DFT results

HSE predicts that a vacancy of Ti in tetragonal SrTiO3 (space group I4/mcm) (charge -3, spin 1/2, about C1 symmetry, nucleus: Sr with 12 O at 2.44 to 2.97 Å, 2.44 Å from the atom with the most spin, mean of 2 alike) (remark: this charge is never the stable one; some of the distortion may be the host's own; the isotropic part lacks core polarization) has a principal HFCC A(⁸⁷Sr), smallest in magnitude of 2.79 MHz, a principal HFCC A(⁸⁷Sr), intermediate in magnitude of 3.50 MHz and a ⁸⁷Sr principal hyperfine coupling constant of largest magnitude of 3.71 MHz.